Computed values

Task: estimate the Boltzmann equation in r²SCAN+rVV10, with Rb's mass set to 39 result for ZnLiRbS2 (I-4m2, tetragonal) (temperature: 300, grain: 50, mass of: Rb, mass: 39.0).
Answer: average lattice thermal conductivity at 300 K for a grain size of 50 nm (BTE, r2SCAN, atomic mass of one element modified) 2.55 W/m-K